First-principles data

scalar-relativistic PBE0 run on Ti–Ge pair (neutral atoms, isolated), head-on impact, CM-frame energies, lowest electronic state obtained (remark: not checked against measurements) finished: r_min(E = 1 eV) = 1.810 angstrom, r_min(E = 3 eV) = 1.699 angstrom, r_min(E = 10 eV) = 1.507 angstrom, r_min(E = 30 eV) = 1.272 angstrom, r_min(E = 100 eV) = 1.004 angstrom, r_min(E = 300 eV) = 0.757 angstrom
rev-vdW-DF2//r2SCAN+rVV10 run on clean (001) surface of silicon with 2×1 periodicity, reaction Si3H8(g) → Si3H7* + H* (dissociative adsorption) at neighbouring atoms of two dimers in one row (bare Si and bare Si), 2.36 nm² simulation cell (remark: r2SCAN+rVV10 missed its lab check on barriers; other bonds change too) finished: activation energy of the reverse reaction = 3.00 eV
DFT-PBEsol run on t-Hf0.5Zr0.5O2:Sc (P42/nmc) with 6.25% Sc on the cation sublattice and 1.56% charge-compensating V_O on the O sublattice, coherent with the (001) plane of the polar phase at 0% biaxial strain, in its own most stable orientation, one SQS supercell (Hf15Zr15Sc2O63) (remark: not checked against measurements) finished: mean optical dielectric constant = 5.31
r2SCAN ΔSCF on r2SCAN+rVV10 geometries run on bare TiN(100), surface Ti atom (bonded to 5 N, and to Cl of the adsorbate; level with the adsorbate-free surface's top heavy atom) beside reacted SiMe3Cl (split into C3H9Si (on N and Ti) and Cl (on Ti)), coverage 0.86 per nm² (remark: its lab check passed, but had no case like this; other products may be lower) finished: EB(Ti 2p3/2) − EB(substrate Ti 2p3/2) = 0.42 eV, initial-state contribution to the substrate-referenced titanium 2p3/2 binding-energy shift = 0.51 eV, final-state (screening) contribution to the Ti 2p3/2 binding energy shift from the substrate line = -0.09 eV
PBEsol on r2SCAN geometries run on amorphous ZrSiO4 with one added Al atom, Fermi energy at midgap (remark: not checked against measurements; a learned potential made the glass) finished: energetically favoured charge state = 3 e
r2SCAN with semicore states run on amorphous InGaO_x (In/Ga = 3/1), In atom (bonded to 6 O at 2.13 to 2.43 Å), pristine, quenched model 3 (remark: such values missed their lab check, which had only other elements; a learned potential made the glass) finished: ¹¹⁵In NQCC (C_Q) = 134 MHz
r2SCAN + a Boltzmann size-effect model run on Ta2AlC MAX phase [P63/mmc], (11-20) top surface, current in that plane and perpendicular to [1-100], single crystal with fully diffuse surfaces (remark: not checked against measurements; its bulk resistivity comes from a calculation that missed its lab check) finished: thin-film resistivity at 295 K and 5 nm thickness = 102 micro-ohm cm, thin-film resistivity at 295 K and 10 nm thickness = 78.4 micro-ohm cm, thin-film resistivity at 295 K and 20 nm thickness = 64.9 micro-ohm cm
LAK on r2SCAN geometries run on low-density amorphous structure of InGaZnO4 at 5.53 grams per cubic centimetre, Ga atom (neighbours O at 1.84, 1.85 and 1.86 Å; H at 1.62 Å; nearest metal Zn at 2.97 Å; 1.62 Å from the defect) at an O vacancy holding one H (charge 0; as H on metal; the missing O was bonded to 2 In and 1 Ga; nearest metals In at 1.9 Å, Ga at 2.0 Å, In at 2.2 Å, Zn at 3.9 Å and Zn at 3.9 Å) (remark: not checked against measurements; a learned potential made the glass; the isotropic part lacks core polarization; this form is never the stable one in HSE06) finished: isotropic component of the ⁶⁹Ga hyperfine coupling tensor = 165 MHz, principal value of A(⁶⁹Ga) with the smallest magnitude = 150 MHz, intermediate-magnitude principal value of the ⁶⁹Ga hyperfine tensor = 151 MHz, principal ⁶⁹Ga hyperfine coupling constant of largest magnitude = 194 MHz
PBEsol ΔSCF on r2SCAN geometries run on monoclinic hafnium oxide, Cu interstitial (Cu_i), charge +1, atom: O with 1 Cu at 1.91 Å and 3 Hf at 2.11 to 2.20 Å, 1.9 Å from the defect (remark: such values missed their lab check) finished: O 1s binding energy shift with respect to the corresponding site in the pristine bulk = 0.84 eV, O 1s binding energy minus its site-averaged value in the defect-free lattice = 0.60 eV
HISS run on Si dangling bond with threefold C back-bonding near the nitrided SiO2/4H-SiC interfaces on the polar c-plane faces, 0.7 Å into the 4H-SiC from interface 1, the Si face, (0001), of 4H-SiC against nitrided SiO2, total charge +1, reaction: Si-H + H in a bond of the channel → bare Si + H2 (remark: one path at one site in one model; the bonds that change differ from those named; the same calculation in HSE06 missed its lab check) finished: energy of the initial state relative to the neutral dangling bond alone, H2 in the gas and a hole at the valence edge of 4H-SiC = -1.56 eV, energy of the transition state relative to the neutral dangling bond alone, H2 in the gas and a hole at the valence edge of 4H-SiC = -0.82 eV, energy of the final state relative to the neutral dangling bond alone, H2 in the gas and a hole at the valence edge of 4H-SiC = -1.99 eV
ωB97X-D3(BJ) run on gaseous YMe2(OH)⁺, doublet, cation of: hydroxodimethylyttrium finished: stockholder (Hirshfeld) charge on Y = 1.14 e, min. Hirshfeld charge per Me ligand = -0.20 e, most positive methyl ligand charge (Hirshfeld) = 0.28 e, q_Hirshfeld(OH) = -0.21 e, Hirshfeld spin population on the Y atom = 0.15, minimum Hirshfeld spin population of an individual coordinated methyl group = 0.01
DD-PBE0 on HSE06 geometries run on α-alumina [R-3c], In at the Al position (In_Al), charge +1, spin 1/2, about C1 symmetry, nucleus: O with 3 Al at 1.86 to 2.06 Å and 1 In at 2.37 Å, with the most spin finished: ¹⁷O isotropic hyperfine coupling constant = -53.3 MHz, ¹⁷O anisotropic HFCC A_aniso (A∥ = A_iso + 2A_aniso) = -89.3 MHz, eQV_zz/h at the ¹⁷O nucleus = -9.89 MHz, net spin within the atom's Voronoi cell = 0.554 electrons
optB88-vdW//r2SCAN+rVV10 run on bare Cu(111), full inhibitor layer of 1-hexene (bound by BuCHCH2 → C6H11* + ½ H2), 1.48 nm² cell, 2.7 molecules per nm² (remark: r2SCAN+rVV10 missed its lab check on layers' densities and losses; the full layer is unfavourable at 200 °C and 100 Pa) finished: mean per-molecule reaction energy (ΔE) = -0.06 eV, ΔEr of re-attaching the weakest-held molecule = -0.08 eV
ωB97X-D3(BJ) run on gaseous GeO(OH)2, name: dihydroxooxogermanium finished: minimum center–ligand bond length r(Ge–O) = 1.630 angstrom, longest center-to-ligand Ge–O distance = 1.742 angstrom, smallest oxygen–germanium–oxygen angle = 102 degrees, ∠(O–Ge–O)_max = 129 degrees
DFT-HSE06 run on N vacancy near the SiO2/Si3N4 interface, 3.1 Å from interface 1 in a-Si3N4, coordinated by 3 Si (remark: one site in one model; a metastable level; the glass itself may hold the carrier; a nearby site is lower; a lower state of another sort isn't counted; this method missed its lab check) finished: Fermi level above the amorphous Si3N4 VBM at which charge states -1 and -2 have equal formation energy = 4.02 eV, E_CBM(a-Si3N4) − ε(-1/-2) = 0.42 eV, Fermi level above the amorphous SiO2 VBM at which charge states -1 and -2 have equal formation energy = 6.44 eV, E_CBM(a-SiO2) − ε(-1/-2) = 1.03 eV
DFT-r2SCAN run on cubic boron nitride [F-43m], under (111)[11-2] shear, all other stress components relaxed finished: strain perpendicular to the slip plane at a shear strain of 1.4% = 0.0 %, strain perpendicular to the slip plane at a shear strain of 3.5% = 0.0 %, strain perpendicular to the slip plane at a shear strain of 7% = 0.2 %, strain perpendicular to the slip plane at a shear strain of 10.5% = 0.3 %, strain perpendicular to the slip plane at a shear strain of 14% = 0.5 %, strain perpendicular to the slip plane at a shear strain of 17.5% = 0.8 %
harmonic transition-state theory on r2SCAN+rVV10//rev-vdW-DF2 run on the reaction CF2* → CF* + F* on Ir(111) (remark: the same calculation in rev-vdW-DF2 missed its lab check on barriers) finished: log10 kf(200 °C) in s⁻¹ = 9.5, log10 kf(300 °C) in s⁻¹ = 10.1, log10 kf(400 °C) in s⁻¹ = 10.5, log10 of the reverse rate coefficient in s⁻¹ per surface site at 300 °C, for unit coverages of the reacting species = 4.3
RPBE on r2SCAN geometries run on cubic nickel monoaluminide [Pm-3m], In diffusion by exchange with a vacancy, occupying the Al lattice site, associated with a missing Al atom (remark: not checked against measurements; an upper bound; activation energies built on it missed their lab check) finished: migration energy for three-dimensional diffusion = 1.93 eV, maximum saddle-point energy of the dopant-moving jumps, with the lowest dopant–vacancy pair as zero = 1.40 eV
r2SCAN+rVV10 run on a shorted capacitor of wurtzite Al0.67Sc0.33N (0001) between Mo(110) electrodes, 8 cation planes thick, ordered alloy with zigzag chains of the rarer cation, bcc Mo strained to fit the film, abrupt single-domain model, with 1 N added for each outermost cation at its top interface, polarized toward the top interface, planes counted from the interface that the polarization points away from (remark: not checked against measurements) finished: N(EF) in cation plane 1 = 0.040 per eV per cation, N(EF) in cation plane 2 = 0.0038 per eV per cation, N(EF) in cation plane 3 = 0.00049 per eV per cation, N(EF) in cation plane 4 = 5.9e-05 per eV per cation, N(EF) in cation plane 5 = 5.8e-05 per eV per cation, N(EF) in cation plane 6 = 0.00035 per eV per cation
optB88-vdW//rev-vdW-DF2 run on the reaction Mo((CH3)3CN)2(N(CH3)2)2* → Mo((CH3)3CN)2(CH3NCH2)(N(CH3)2)* + H* on Mo(110) (remark: this method puts whole depositions too far uphill) finished: energy of reaction with all species adsorbed separately = -0.86 eV
r2SCAN+rVV10 run on ZrO2:Dy (Pca2₁, 6.25% cation-site substitution, 1.56% of O sites vacant for charge balance), no applied stress, one SQS realization with cell contents Zr30Dy2O63 (remark: not checked against measurements) finished: polycrystalline bulk modulus in the Hill approximation = 206 GPa, Hill shear modulus, GH = 99 GPa
CCSD(T)//ωB97X-D3(BJ) run on electron-impact ion-pair formation from gas-phase GaF3(CO) producing GaF3⁻ and CO⁺ (remark: not checked against measurements) finished: thermodynamic threshold (T = 0 K) = 12.73 eV
scalar-relativistic ωB97M-V run on Sc–Hg pair (neutral atoms, isolated), lowest electronic state found, relative to the separated-atom limit (remark: not checked against measurements) finished: interatomic potential at 0.3 Å = 9496.9 eV, interatomic potential at 0.35 Å = 6374.6 eV, interatomic potential at 0.4 Å = 4384.7 eV, interatomic potential at 0.45 Å = 3096.4 eV, interatomic potential at 0.5 Å = 2251.0 eV, interatomic potential at 0.6 Å = 1265.9 eV
r2SCAN-D4/SMD//B3LYP-D4 run on the aqueous cleavage of the Si-O bond of Si(OH)3-OSi(OH)3 (a cluster model of SiO2) by water (helped by NH4⁺), 3 further explicit waters, etchant at 1 mol/L, associative path (remark: this method missed its lab check; the change with temperature is unreliable) finished: log10 of the reaction rate per bond in 1/s from the Eyring equation at 80 °C with 1 M etchant = 0.5
HSE06 on r2SCAN geometries run on β-phase Ga2O3 (C2/m) doped on O sites to F/(F + O) = 1.67 at.% (9.5×10²⁰ F atoms/cm³), ordered neutral dopants, 3 Ga neighbors (1 tetrahedral), undoped-host lattice (r2SCAN), site sym. m, w/o SOC (remark: not checked against measurements; another form is close in energy, and other methods may prefer it) finished: doping-induced valence band edge shift (aligned at the host cores) = -0.026 eV, valence-band-edge spectral weight after doping = 95 %, F character of the VBM = 0.1 %, host-core-aligned shift of the conduction band minimum (CBM) with doping = -0.181 eV, retained spectral weight at the conduction band minimum (CBM) = 99 %, F contribution to the conduction band minimum = 0.5 %
DLPNO-CCSD(T)/CBS//B3LYP-D4 plus ωB97M-V/SMD solvation run on Si-Si bond oxidation by H2O2 in water (silicon cluster model Si(OH)3-SiH3), 1 further explicit water, etchant at 1 mol/L, an alternative to the lowest path found, one-step oxidation (remark: this method missed its lab check) finished: Gibbs energy of activation at 25 °C taken as the largest increase from the reactants or any preceding minimum = 117.9 kJ mol⁻¹
RPBE//rev-vdW-DF2 run on surface-bound Ta(CH3O)3 on silicon-terminated TaSi2(10-12) (remark: the same calculation in rev-vdW-DF2 missed its lab check; the surface itself rearranges) finished: formation energy taking Ta(s), CH4(g), H2O(g) and H2(g) as the reference states = 1.69 eV
HSE06 on r2SCAN geometries run on amorphous InGaO_x (In/Ga = 1/1), Ga atom (bonded to 5 O at 1.88 to 2.09 Å) (the higher in coupling of 2 such), pristine, quenched model 1 (remark: such values missed their lab check; a learned potential made the glass) finished: NQCC C_Q for Ga-71 = -8.2 MHz
ωB97M-V//r2SCAN+rVV10 run on SiH2I2/a-SiO2 (dried surface, strained exposed Si, 1.4 free OH nm⁻²), 0.69 intact molecules per nm² (remark: the same calculation in r2SCAN+rVV10 missed its lab check; one small patch, and a learned potential made the glass; the surface is metastable, as it has a lower form; at best metastable, as a reacted form is lower in r2SCAN+rVV10) finished: electronic adsorption energy ΔE_ads, exothermic negative = -0.75 eV
DFT-r2SCAN run on Pca2₁ Hf0.5Zr0.5O2 with Sc on 6.25% and Ta on 6.25% of the cation sites, zero external stress, one special quasi-random Hf14Zr14Sc2Ta2O64 cell, domain-wall-free switching with interchange of the spacer and polar layers (remark: not checked against measurements) finished: energy offset of the reversed-polarization state from the starting state, without dopant migration = 0.9 meV per formula unit, Ps along c (ΔP/2) = 52.0 μC/cm2
r2SCAN ΔSCF run on amorphous InGaO_x (In/Ga = 1/2), O atom (neighbours Ga at 1.80 Å (which has 4 O), Ga at 1.88 Å (4 O), In at 2.13 Å (5 O); 1.42 Å from the defect) at an O vacancy (charge +2; the missing O was bonded to 1 In and 2 Ga; nearest metals Ga at 1.7 Å, Ga at 1.9 Å, In at 2.2 Å, In at 3.2 Å and Ga at 3.5 Å) (remark: not checked against measurements; a learned potential made the glass; without the cell's charged background, about 0.2 eV higher per unit of positive charge) finished: O 1s chemical shift in binding energy, referenced to the average of all O sites in the defect-free film = 0.55 eV
rev-vdW-DF2//r2SCAN+rVV10 run on Si(001)-2×1 surface with a single subsurface C atom beneath the reactive site, otherwise clean, reaction H* + H* → H2(g) (recombinative desorption) at the two atoms of one dimer (Si-H and Si-H), 2.36 nm² simulation cell (remark: not checked against measurements) finished: reaction energy including product desorption = 1.99 eV, pre-desorption reaction energy (to adsorbed products) = 1.92 eV, product desorption energy = 0.07 eV